Simulation summary

1. P63/mmc BN(0001) on Fm-3m Al(111): r2SCAN+rVV10 (remark: this method missed its lab check) film's static dielectric constant along the surface normal 3.27
2. Fd-3m La2Zr2O7(110)/Im-3m W(110) interface: r2SCAN+rVV10 (remark: this method missed its lab check) film's static dielectric constant along the surface normal 28.3
3. P4/nmm LaOCl(001)/P-6m2 WC(10-10) interface: r2SCAN+rVV10 (remark: this method missed its lab check) film's static dielectric constant along the surface normal 10.5
4. P3221 SiO2(10-10) on P42/mnm MoO2(100): r2SCAN+rVV10 (remark: this method missed its lab check) film's static dielectric constant along the surface normal 4.60
5. Fm-3m BaF2(111) on I4/mmm WSi2(110): r2SCAN+rVV10 (remark: this method missed its lab check) film's static dielectric constant along the surface normal 7.39
6. Aea2 Si2CN4(100)/P6_3/mmc Ru(0001) interface: r2SCAN+rVV10 (remark: this method missed its lab check) film's static dielectric constant along the surface normal 5.12
7. P-3m1 La2O3(0001)/1L WSe2 interface: r2SCAN+rVV10 (remark: this method missed its lab check) film's static dielectric constant along the surface normal 25.1
8. C2/c Nb2O5(100)/1L WS2 interface: r2SCAN+rVV10 (remark: it rests on a soft mode; this method missed its lab check) film's static dielectric constant along the surface normal 39.5
9. P2_1/c La2SiO5(010)/Fm-3m Pt(111) interface, which rearranged: r2SCAN+rVV10 (remark: this method missed its lab check) film's static dielectric constant along the surface normal 14.7
10. Pnma YAlO3(110)/P6_3/mmc Ru(0001) interface: r2SCAN+rVV10 (remark: this method missed its lab check) film's static dielectric constant along the surface normal 16.1
11. Pnma YScO3(100)/Fm-3m Rh(110) interface: r2SCAN+rVV10 (remark: this method missed its lab check) film's static dielectric constant along the surface normal 20.2
12. Pca2_1 ZrO2(100)/Im-3m Ta(100) interface: r2SCAN+rVV10 (remark: this method missed its lab check) film's static dielectric constant along the surface normal 21.1
13. P63mc AlN(11-20) on Im-3m Ta(100): r2SCAN+rVV10 (remark: this method missed its lab check) film's static dielectric constant along the surface normal 7.86
14. P42/mnm MgF2(100) on Fm-3m HfN(100): r2SCAN+rVV10 (remark: this method missed its lab check) film's static dielectric constant along the surface normal 5.33
15. P6_3mc BeO(11-20)/Im-3m Fe(100) interface: r2SCAN+rVV10 (remark: this method missed its lab check) film's static dielectric constant along the surface normal 6.70
16. P-3m1 Ca(OH)2(0001)/Im-3m Fe(111) interface: r2SCAN+rVV10 (remark: this method missed its lab check) film's static dielectric constant along the surface normal 4.31